Computed values

Ni4Pt8VTa3 (I222); N12; DOS within ~0.4 eV of EF 0.631 states/eV per atom; spin polarization near EF 5.81 %; largest atomic spin magnetic moment 0.391 Bohr magnetons
ScY4S5 (I4/mmm); DFT-PBEsol; DOS within ~0.4 eV of EF 0.467 states/eV per atom
Ta2WGe3Si3 (C2), neutral Ta vacancy, 27-atom cell; DFT-HSE06; DOS within ~0.4 eV of EF 0.233 states/eV per atom
Hf2ScCaN4 (Imma); DFT-PBEsol; DOS within ~0.4 eV of EF 0.164 states/eV per atom